Simulation summary

When tricarbonyl(trimethylenemethane)ruthenium adsorbed on a full inhibitor layer of methanesulfonic acid (bound by MeSO3H + OH* → CH3SO3* + H2O; 0.7 per nm²) on methylated amorphous SiO2 (a model of SiOCH), with 2.8 Si-CH3 and 1.4 OH per nm² (1.45 nm² cell, gas at 10 Pa) is calculated with transition-state theory on optB88-vdW//r2SCAN+rVV10 (remark: not checked against measurements; one patch of a glass that a learned potential made; the slab may have a lower form; with estimated vibrations), the log₁₀ of the equilibrium fractional surface coverage of the undissociated molecule at 250 °C, reactions excluded is -8.3. We ran transition-state theory on ωB97M-V//r2SCAN+rVV10 on tetrakis(ethylmethylamido)hafnium adsorbed on a full inhibitor layer of bis(dimethylamino)dimethylsilane (bound by SiMe2(NMe2)2 + H* → SiC4H12N* + C2H7N; 1.7 per nm²), less one molecule per cell, on non-crystalline HfO2 with 6.7 surface OH groups per square nanometer (cell footprint 1.19 nm², gas pressure set to 10 Pa) (remark: not checked against measurements; crowded by its periodic images; one patch of a glass that a learned potential made; with estimated vibrations) and found that its log₁₀ of the equilibrium fractional surface coverage of the undissociated molecule at 250 °C, reactions excluded is -1.7. We ran transition-state theory on r2SCAN+rVV10 on GaCl3 adsorbed on a full inhibitor layer of butanethiol (bound by BuSH → C4H9S* + ½ H2; 5.9 per nm²) on bare (110) face of molybdenum (cell footprint 1.54 nm², gas pressure set to 10 Pa) (remark: not checked against measurements; with estimated vibrations) and found that its log₁₀ of the equilibrium fractional surface coverage of the undissociated molecule at 250 °C, reactions excluded is -8.8. We ran transition-state theory on r2SCAN+rVV10 on (1,3-cyclohexadiene)(p-cymene)ruthenium adsorbed on a full inhibitor layer of bis(dimethylamino)dimethylsilane (bound by SiMe2(NMe2)2 → SiC6H17N2* + ½ H2; 1.9 per nm²) on bare (0001) face of ruthenium (cell footprint 1.57 nm², gas pressure set to 10 Pa) (remark: not checked against measurements; with estimated vibrations) and found that its log₁₀ of the equilibrium fractional surface coverage of the undissociated molecule at 250 °C, reactions excluded is -8.4. When (cyclopentadienyl)trimethoxohafnium adsorbed on a full inhibitor layer of (dimethylamino)trimethylsilane (bound by SiMe3(NMe2) → SiC5H14N* + ½ H2; 2.0 per nm²) on bare W(110) (1.48 nm² cell, gas at 10 Pa) is calculated with transition-state theory on r2SCAN+rVV10 (remark: not checked against measurements; with estimated vibrations), the log₁₀ of the equilibrium fractional surface coverage of the undissociated molecule at 250 °C, reactions excluded is -8.6. When MoF6 adsorbed on a full inhibitor layer of ethanol (bound by EtOH + OH* → C2H5O* + H2O; 5.4 per nm²) on amorphous Al2O3 with 7.2 OH per nm² (1.11 nm² cell, gas at 10 Pa) is calculated with transition-state theory on rev-vdW-DF2//r2SCAN+rVV10 (remark: not checked against measurements; one patch of a glass that a learned potential made; the adsorbed precursor has a lower state, perhaps behind a barrier; the slab has a lower form; with estimated vibrations), the log₁₀ of the equilibrium fractional surface coverage of the undissociated molecule at 400 °C, reactions excluded is -12.4. We ran transition-state theory on r2SCAN+rVV10 on tricarbonyl(trimethylenemethane)ruthenium adsorbed on a full inhibitor layer of benzotriazole (bound by benzotriazole + NH2* → C6H4N3* + NH3; 3.4 per nm²), less one molecule per cell, on a-Si3N4 with 4.3 NH2/nm² and 4.3 NH/nm² (cell footprint 1.16 nm², gas pressure set to 10 Pa) (remark: not checked against measurements; one patch of a glass that a learned potential made; the slab has a lower form; with estimated vibrations) and found that its log₁₀ of the equilibrium fractional surface coverage of the undissociated molecule at 250 °C, reactions excluded is -7.4. We ran transition-state theory on rev-vdW-DF2//r2SCAN+rVV10 on MoO2Cl2 adsorbed on a full inhibitor layer of butanethiol (bound by BuSH → C4H9S* + ½ H2; 6.1 per nm²) on bare (111) face of copper (cell footprint 1.48 nm², gas pressure set to 10 Pa) (remark: not checked against measurements; with estimated vibrations) and found that its log₁₀ of the equilibrium fractional surface coverage of the undissociated molecule at 400 °C, reactions excluded is -9.6. We ran transition-state theory on HSE06-D3(BJ)//r2SCAN+rVV10 on PCl3 adsorbed on amorphous Si2N2O surface model with NH2, OH and NH groups at respective areal densities of 1.7, 3.4 and 3.4 nm⁻² (cell footprint 1.18 nm², gas pressure set to 10 Pa) (remark: not checked against measurements; one patch of a glass that a learned potential made; the slab has a lower form) and found that its log₁₀ of the equilibrium fractional surface coverage of the undissociated molecule at 250 °C, reactions excluded is -6.7. When bis(ethylcyclopentadienyl)ruthenium adsorbed on a full inhibitor layer of hexafluoroacetylacetone (enol) (bound by Hhfac → C5HO2F6* + ½ H2; 2.8 per nm²) on pristine (100) surface of TiN (cell footprint 1.78 nm², gas pressure set to 10 Pa) is calculated with transition-state theory on r2SCAN+rVV10 (remark: not checked against measurements; its electronic state is in doubt; with estimated vibrations), the log₁₀ of the equilibrium fractional surface coverage of the undissociated molecule at 250 °C, reactions excluded is -9.0.